La₂Ni₃Ga₆ (P-62m); r²SCAN; first-neighbor distance r(Ni–Ga): 2.40 Å; first-neighbor distance r(La–Ga): 3.15 Å
GaCr₃Se₅ (C2/m); r²SCAN; first-neighbor distance r(Cr–Se): 2.48 Å; first-neighbor distance r(Ga–Se): 2.91 Å
YMnC₂ (Cmcm); r²SCAN; C–C nearest-neighbor distance: 1.41 Å; first-neighbor distance r(Mn–C): 2.03 Å; first-neighbor distance r(Y–C): 2.59 Å
HfTiC (Pmmn); r²SCAN; first-neighbor distance r(Ti–C): 2.14 Å; first-neighbor distance r(Hf–C): 2.22 Å